Zr2Pd3AlCl2 in I-4m2 (at 1.5 GPa) was studied in r2SCAN+D3(BJ)-ATM, where its DOS within ~0.2 eV of EF equals 0.466 states/eV per atom.
Within SevenNet-0 (machine-learned potential), rhombohedral CuAl3 in R-3m is found to have an E_form of -0.1 eV per atom.